DFT results

r2SCAN meta-GGA predicts that Ca3Ag11 (Immm, orthorhombic) has a width of the hyperbolic frequency range of 0.00 eV and an avg. Im ε_inter for λ from 800 to 2500 nm of 40. r2SCAN meta-GGA gives CoIrAl2 (P4/mmm, tetragonal) an atomic volume of 12.4 Å³ per atom. r2SCAN+U+rVV10 gives Na4FeCl6F (F-43m, cubic) a Na–F nearest-neighbor distance of 2.13 Å and a Fe–Cl nearest-neighbor distance of 2.41 Å. r2SCAN meta-GGA predicts that CaIr2GaAs (P4/nmm, tetragonal) has a compression modulus of 149 GPa. r2SCAN meta-GGA predicts that Y2Zn12Al5 (R-3m, rhombohedral) has an atomic volume of 16.1 Å³ per atom. r2SCAN+rVV10 predicts that C2H9Cl2N5 (P2_1/c, monoclinic) has a Cl 3p orbital occupancy per atom of 5.7 and a normalized first moment of the occupied Cl 3p projected density of states about the VBM of -0.61 eV. r2SCAN+SOC predicts that LaBeTiN3 (P2_1/m, monoclinic) has a magnitude of the valence-band spin splitting of 0.00 meV, a valence-band spin-splitting coefficient α of 0.00 eV Å, a conduction-band spin splitting of 0.00 meV and a spin-splitting parameter α of the conduction band of 0.00 eV Å. r2SCAN meta-GGA gives Ca4Mg3Al (P4/mmm, tetragonal) a reflectivity for light of wavelength 450 nm of 56 %, a reflectivity for light of wavelength 550 nm of 60 %, a reflectivity for light of wavelength 633 nm of 60 % and a reflectivity for light of wavelength 650 nm of 60 %. r2SCAN+rVV10 gives PdPt4Te8 (R-3m) a Pd-site V_zz of 1.81 ×10²¹ V/m², a palladium electric field gradient (EFG) asymmetry parameter of 0.00, a Pd quadrupolar coupling magnitude of 28.9 MHz and a highest pure quadrupole resonance frequency of palladium of 8.68 MHz. r2SCAN meta-GGA gives Y2Rh5InSi2 (P4/mbm) an Y-site V_zz of -5.74 ×10²¹ V/m², an yttrium electric field gradient (EFG) asymmetry parameter of 0.76, an In-site V_zz of 4.35 ×10²¹ V/m², an indium electric field gradient (EFG) asymmetry parameter of 0.00, an In quadrupolar coupling magnitude of 81.2 MHz and a highest pure quadrupole resonance frequency of indium of 13.5 MHz. r2SCAN meta-GGA predicts that Zr4AlC2Bi (P-6m2, hexagonal) has a Zr 4d orbital occupancy per atom of 2.9, an occupied Zr 4d band centre relative to E_F of -2.66 eV, an Al 3p orbital occupancy per atom of 2.2, an occupied Al 3p band centre relative to E_F of -1.94 eV, a C 2p orbital occupancy per atom of 3.3 and an occupied C 2p band centre relative to E_F of -3.39 eV. r2SCAN+U predicts that Ca2VO4 (P2_1/c, monoclinic) has a rate of change of the band gap with pressure of -4.7 meV/GPa, a calculated volumetric deformation potential of the energy gap of 0.45 eV, a calculated change in the smallest direct energy gap per unit volumetric strain of 0.10 eV, a volume dependence of the magnetic moment, ∂ln m/∂ln V of 0.29 and a bulk modulus (K) of 93.8 GPa. r2SCAN shifted to the HSE06 gap gives Ba3Mo2O6N2 (R-3m, rhombohedral) a direct absorption onset at α = 1 μm⁻¹ of 4.54 eV, a calculated E_onset − E_g of 0.20 eV, a direct absorption onset at α = 10 μm⁻¹ of 4.64 eV, a linear absorption coefficient (direct transitions, 589 nm) of 0.00 per μm and a maximum theoretical PV efficiency for a 0.5-micrometer-thick absorber (direct absorption only) of 0.0 %. r2SCAN meta-GGA predicts that Ru5Al4Si (P4/mmm, tetragonal) has a Ru–Si nearest-neighbor distance of 2.51 Å and a Ru–Al nearest-neighbor distance of 2.56 Å. r2SCAN meta-GGA gives LaCu2GaSi (P4/nmm, tetragonal) a N_5d(E_F) of La in states/(eV·La atom) of 0.67, a N_4f(E_F) of La in states/(eV·La atom) of 0.081, a N_3d(E_F) of Cu in states/(eV·Cu atom) of 0.13, a N_4s(E_F) of Ga in states/(eV·Ga atom) of 0.035, a N_4p(E_F) of Ga in states/(eV·Ga atom) of 0.40 and a N_3p(E_F) of Si in states/(eV·Si atom) of 0.37. HSE06 hybrid DFT gives tellurium (Cmmm, orthorhombic) a calculated band gap E_g of 0.00 eV. In experiments on Te (P3121), the band gap is 0.33 eV (298 K). r2SCAN+rVV10 gives TiTeSe (C2/m, monoclinic) an unscreened Drude plasma frequency ħω_p of 1.85 eV, a minimum unscreened plasma energy over polarizations of 0.76 eV, an energy of the lowest plasmon mode of 6.48 eV, a solar-weighted absorptance of an optically thick sample of 56 %, a T_vis of a 10 nm film of 50 % and a width of the hyperbolic frequency range of 0.00 eV. r2SCAN meta-GGA gives BaCuSi3 (I4mm) a formation enthalpy of -0.25 eV/atom. r2SCAN meta-GGA gives the 119Sn Mössbauer parameters of Sr3Pd2Sn2 (Pbcm, orthorhombic) a site-averaged isomer shift δ_IS (CaSnO3 or SnO2 reference) of 1.80 mm/s. r2SCAN meta-GGA predicts that Be2GeSiP4 (I-4, tetragonal) has an elastic modulus c11 of 169 GPa, an elastic modulus c12 of 57.5 GPa, an elastic modulus c13 of 58.5 GPa, an elastic modulus c33 of 172 GPa, an elastic modulus c44 of 88.6 GPa and an elastic modulus c66 of 88.1 GPa. r2SCAN shifted to the HSE06 gap gives La2UO6 (Immm) a long-wavelength refractive index of 2.26, a clamped-ion dielectric permittivity ε(∞) of 5.13, a refractive index at 589 nm of 2.36, a double refraction at long wavelengths of 0.032, an optical anisotropy Δn (589 nm) of 0.032 and a V_d of 16. HSE06 hybrid DFT predicts that RbK3Cd2Sn2 (Pm, monoclinic) has a calculated band gap E_g of 0.34 eV. r2SCAN meta-GGA predicts that Sc2Co5B4 (Fmmm) has a plasma frequency ω_p of 2.95 eV, an RMS Fermi velocity of 3.06 ×10⁵ m/s, a ρ_0λ product of 18.8 ×10⁻¹⁶ Ω m², an ω_p,min of 2.46 eV, a maximum plasma frequency of 3.28 eV and an electrical resistivity times electron mean free path (ρ·λ) for transport along the best axis of 14.6 ×10⁻¹⁶ Ω m². r2SCAN meta-GGA gives Ti6GeBi2 (P-62m, hexagonal) a mean Bader atomic volume of titanium of 13.4 Å³, a mean Bader atomic volume of germanium of 24.3 Å³ and a mean Bader atomic volume of bismuth of 32.2 Å³. r2SCAN meta-GGA gives Nb3Mo (P4/mmm, tetragonal) a width of the hyperbolic frequency range of 0.00 eV and an avg. Im ε_inter for λ from 800 to 2500 nm of 21. r2SCAN+rVV10 gives K2CaCeSe4 (P2/m, monoclinic) a Ce–Se nearest-neighbor distance of 2.82 Å, a Ca–Se nearest-neighbor distance of 2.96 Å and a K–Se nearest-neighbor distance of 3.24 Å. r2SCAN meta-GGA predicts that Hf3Re2Tl (P4/mmm) has a volume-normalised absorption cross-section of a small spherical particle in water over 400–700 nm of 7.0 μm²/μm³ and a volume-normalised absorption cross-section of a small spherical particle in water over 700–1350 nm of 3.4 μm²/μm³. r2SCAN meta-GGA predicts that Ca6RhAu2 (P-62m, hexagonal) has a shear modulus G of 18.6 GPa, a modulus of elasticity of 48.8 GPa, a Poisson's ratio (μ) of 0.31, a crystal density of 5.01 g/cc, a bulk modulus (K) of 42.4 GPa and an A_U of 0.40. HSE06 hybrid DFT gives Sr5Sb4 (Cmce) a calculated band gap E_g of 0.57 eV. r2SCAN+rVV10 predicts that C38H22Br2N2O6Zn (P-1) has a N-site V_zz of -7.34 ×10²¹ V/m², a nitrogen electric field gradient (EFG) asymmetry parameter of 0.22, a N quadrupolar coupling magnitude of 3.63 MHz, a highest pure quadrupole resonance frequency of nitrogen of 2.92 MHz, a Zn-site V_zz of 4.59 ×10²¹ V/m² and a zinc electric field gradient (EFG) asymmetry parameter of 0.52. r2SCAN meta-GGA gives orthorhombic lanthanum yttrium oxide (Pnma, orthorhombic) a bulk-to-shear modulus ratio of 2.22, a speed of sound (longitudinal) of 6.21 km s⁻¹, a shear-wave speed c_s of 3.29 km s⁻¹, an average elastic wave velocity v_m of 3.68 km s⁻¹, a T_Debye of 442 K and an amorphous limit of the lattice thermal conductivity of 1.2 W m-1 K-1. r2SCAN meta-GGA predicts that GdYF6 (P-6) has an electron DOS mass m_de of 24 m0, a conduction-band effective DOS at 300 K of 2.9e+21 cm⁻³, an energy separation to the next conduction band of the same spin of 0.02 eV, a separation between the spin-up and spin-down conduction band minima of 2.14 eV, a m_h* of 12 m0 and a density of states effective mass of holes of 9.1 m0.